non-crystalline In–Ga–Zn oxide with [In]:[Ga]:[Zn] = 2:3:1, O atom (bonded to 2 Ga and 1 Zn; 3.91 Å from the defect) at interstitial H (charge -1; as H on metal; nearest metals Ga at 1.6 Å, Ga at 2.3 Å, Ga at 2.5 Å, Ga at 2.7 Å and Ga at 3.0 Å)
functional: HSE06 on r2SCAN geometries
remark: such values missed their lab check; a learned potential made the glass; usually not the lowest form at this charge
¹⁷O quadrupolar coupling constant C_Q: 5.80 MHz

amorphous In-Ga-Zn oxide (In:Ga:Zn = 5:1:6), O atom (bonded to 2 In and 2 Zn; 2.66 Å from the defect) at interstitial H (charge -1; as H on metal; nearest metals Zn at 1.6 Å, In at 2.6 Å, Zn at 2.7 Å, Ga at 3.1 Å and Zn at 3.1 Å)
functional: HSE06 on r2SCAN geometries
remark: such values missed their lab check; a learned potential made the glass; usually not the lowest form at this charge; includes a lasting rearrangement of the glass
¹⁷O quadrupolar coupling constant C_Q: 5.78 MHz

amorphous In2O3 (a-In2O3), O atom (bonded to 4 In at 2.07 to 2.30 Å) (the higher in coupling of 2 such), defect-free, melt-quenched sample 5
functional: r²SCAN
remark: such values missed their lab check; a learned potential made the glass
¹⁷O quadrupolar coupling constant C_Q: 2.52 MHz
EFG asymmetry parameter η: 0.22

amorphous Ga-Zn oxide (Ga:Zn = 2:1), O atom (bonded to 3 Ga; 2.86 Å from the defect) at interstitial H (charge -1; as a hydroxyl; nearest metals Ga at 2.5 Å, Zn at 2.5 Å, Ga at 2.5 Å, Ga at 2.7 Å and Ga at 2.8 Å)
functional: HSE06 on r2SCAN geometries
remark: such values missed their lab check; a learned potential made the glass; metals trap two of the electrons
¹⁷O quadrupolar coupling constant C_Q: 5.89 MHz

In-Ga-O in the amorphous phase (In:Ga at. ratio 1:5), O atom (bonded to 3 Ga; 2.89 Å from the defect) at an O vacancy holding one H (charge +1; as H on metal; the missing O was bonded to 3 Ga; nearest metals Ga at 1.7 Å, Ga at 2.1 Å, Ga at 2.2 Å, Ga at 3.4 Å and Ga at 3.6 Å)
functional: LAK on r2SCAN geometries
remark: such values missed their lab check; a learned potential made the glass; the structure isn't a minimum in HSE06
¹⁷O quadrupolar coupling constant C_Q: 5.75 MHz

In-Zn-O in the amorphous phase (In:Zn at. ratio 1:1), O atom (bonded to 2 In and 2 Zn; 2.41 Å from the defect) at an O vacancy (charge +2; the missing O was bonded to 2 In and 2 Zn; nearest metals Zn at 2.4 Å, In at 2.5 Å, Zn at 2.7 Å, In at 2.8 Å and Zn at 2.9 Å)
functional: HSE06 on r2SCAN geometries
remark: such values missed their lab check; a learned potential made the glass
¹⁷O quadrupolar coupling constant C_Q: 3.06 MHz

amorphous In-Ga-Zn oxide (In:Ga:Zn = 2:1:3), O atom (bonded to 2 In, 1 Ga and 1 Zn; 3.38 Å from the defect) at an O vacancy holding one H (charge +1; as H on metal; the missing O was bonded to 1 In and 2 Zn; nearest metals Zn at 1.8 Å, In at 2.0 Å, Zn at 2.6 Å, Zn at 3.4 Å and Zn at 3.4 Å)
functional: r²SCAN
remark: such values missed their lab check; a learned potential made the glass; the sign means little, as η is near 1
¹⁷O quadrupolar coupling constant C_Q: -1.93 MHz
EFG asymmetry parameter η: 0.92

In-Zn-O in the amorphous phase (In:Zn at. ratio 5:1), O atom (bonded to 3 In; 3.38 Å from the defect) at an O vacancy (charge +2; the missing O was bonded to 2 In and 2 Zn; nearest metals Zn at 2.3 Å, In at 2.4 Å, In at 2.4 Å, Zn at 2.7 Å and In at 3.8 Å)
functional: LAK on r2SCAN geometries
remark: such values missed their lab check; a learned potential made the glass
¹⁷O quadrupolar coupling constant C_Q: 4.92 MHz

In-Zn-O in the amorphous phase (In:Zn at. ratio 1:5), O atom (bonded to 1 In and 3 Zn; 2.85 Å from the defect) at interstitial H (charge -1; as H on metal; nearest metals Zn at 1.7 Å, Zn at 1.7 Å, Zn at 1.7 Å, Zn at 3.3 Å and Zn at 3.4 Å)
functional: r²SCAN
remark: such values missed their lab check; a learned potential made the glass; usually not the lowest form at this charge
¹⁷O quadrupolar coupling constant C_Q: -1.19 MHz
EFG asymmetry parameter η: 0.53

amorphous In-Ga oxide (In:Ga = 1:2), O atom (neighbours Ga at 1.84 Å (which has 4 O), In at 2.03 Å (4 O), In at 2.23 Å (4 O); 3.54 Å from the defect) at an O vacancy (charge 0; the missing O was bonded to 1 In and 2 Ga; nearest metals In at 1.6 Å, Ga at 1.7 Å, Ga at 2.4 Å, Ga at 3.2 Å and Ga at 3.7 Å)
functional: LAK on r2SCAN geometries
remark: such values missed their lab check; a learned potential made the glass
¹⁷O quadrupolar coupling constant C_Q: 5.67 MHz
EFG asymmetry parameter η: 0.44

amorphous In-Ga oxide (In:Ga = 2:1), O atom (bonded to 3 In and 1 Ga; 3.12 Å from the defect) at an O vacancy (charge 0; the missing O was bonded to 2 In and 1 Ga; nearest metals Ga at 1.6 Å, In at 2.0 Å, In at 2.6 Å, In at 3.1 Å and In at 3.4 Å)
functional: LAK on r2SCAN geometries
remark: such values missed their lab check; a learned potential made the glass
¹⁷O quadrupolar coupling constant C_Q: 2.98 MHz

Ga-Zn-O in the amorphous phase (Ga:Zn at. ratio 1:1), O atom (bonded to 2 Ga and 1 Zn at 1.85 to 1.95 Å) (the higher in coupling of 2 such), defect-free, melt-quenched sample 8
functional: HSE06 on r2SCAN geometries
remark: such values missed their lab check; a learned potential made the glass
¹⁷O quadrupolar coupling constant C_Q: 6.56 MHz